{"compound": "cubic carbon", "space_group": "Fd-3m", "system": "B–O defect pair (BC–OC), charge -2, C1 symmetry, atom: the defect's O, with 1 C and 1 B as neighbours", "method": "r2SCAN", "highest single-atom vibrational wavenumber with all other atoms frozen [cm^-1]": 948, "single-atom vibrational frequency along the axis of intermediate stiffness with all other atoms frozen [cm^-1]": 667, "Einstein wavenumber along the softest principal axis (all other atoms fixed) [cm^-1]": 418}
{"compound": "4H-silicon carbide", "space_group": "P63mc", "system": "C–Cl defect pair (CSi–ClC), 4H polytype, charge 0, Cs symmetry, atom: the defect's C, with 3 C as neighbours", "method": "HSE06 at r2SCAN's lattice", "highest single-atom vibrational wavenumber with all other atoms frozen [cm^-1]": 769}
{"compound": "baddeleyite (zirconium dioxide)", "system": "Si–vacancy defect pair (SiZr–VO), charge -1, at a 3-fold site of O, C1 symmetry, atom: the defect's Si, with 2 O and 1 Zr as neighbours", "method": "HSE06 at r2SCAN's lattice", "highest single-atom vibrational wavenumber with all other atoms frozen [cm^-1]": 492}
{"compound": "β-gallium(III) oxide", "system": "Be atom occupying a Ga lattice site (BeGa), charge 0, at a 4-fold site of Ga, Cs symmetry, atom: the defect's Be, with 4 O as neighbours", "method": "HSE06 at r2SCAN's lattice", "highest single-atom vibrational wavenumber with all other atoms frozen [cm^-1]": 754}
{"compound": "gallium nitride", "system": "Mn–N defect pair (Mn_Ga–N_i), charge -1, Cs symmetry, atom: the defect's N, with 1 N, 2 Ga and 1 Mn as neighbours", "method": "r2SCAN", "highest single-atom vibrational wavenumber with all other atoms frozen [cm^-1]": 896, "single-atom vibrational frequency along the axis of intermediate stiffness with all other atoms frozen [cm^-1]": 539, "Einstein wavenumber along the softest principal axis (all other atoms fixed) [cm^-1]": 476}
{"compound": "silicon", "system": "S–Te defect pair (SSi–TeSi), charge +2, C3v symmetry, atom: the defect's S, with 3 Si as neighbours", "method": "HSE06 at r2SCAN's lattice", "highest local vibrational mode (LVM) frequency with only this atom allowed to move (64-site supercell, single-k-point sampling) [cm^-1]": 325}
{"compound": "aluminum nitride", "system": "Be–vacancy defect pair (BeAl–VN), charge -1, Cs symmetry, atom: the defect's Be, with 3 N as neighbours", "method": "RPBE at r2SCAN's lattice", "highest single-atom vibrational wavenumber with all other atoms frozen [cm^-1]": 675}
{"compound": "gallium antimonide", "system": "Ga–H defect pair (Ga_Sb–H_i), charge -1, Cs but nearly C3v symmetry, atom: the defect's H, with 2 Ga as neighbours", "method": "r2SCAN", "highest single-atom vibrational wavenumber with all other atoms frozen [cm^-1]": 1976, "single-atom vibrational frequency along the axis of intermediate stiffness with all other atoms frozen [cm^-1]": 276, "Einstein wavenumber along the softest principal axis (all other atoms fixed) [cm^-1]": 268}